Q: What does GGA-PBEsol give for TiSiO4 (titanium orthosilicate) (space group P-3m1, no. 164)?
A: The bulk elastic modulus is 115 GPa.